crystal  space group  system  method  remark  result
4H-SiC  P63mc  Al on Si's site next to Al on Si's site, in its lowest form at each charge  HSE06  the pair may not be bound; its two charges lie on unlike sites or axes; not checked against measurements  (-2/-1) thermodynamic transition level above the valence band edge 0.88 eV; pressure coefficient of the energy separation from the VBM up to the (-1/-2) level 3 meV/GPa; linear pressure coefficient of E_CBM − ε(-1/-2) 0 meV/GPa
HfO2  P42/nmc  interstitial Co  G₀W₀@r2SCAN + r2SCAN relaxation energies  a lower state may be missing; less sure for a partly filled d or f shell; the host's gap may be too narrow; not converged with the cell's size; not checked against measurements  (+5/+6) thermodynamic transition level above the valence band edge 1.50 eV; (+3/+5) thermodynamic transition level above the valence band edge 2.23 eV